Lu3Se2SI3 in Pmmn / PBE / theoretical density 5.20 g/cc / formation energy ΔE_cp relative to the most competing phases -1 meV atom⁻¹ / cohesive energy 4.42 eV/atom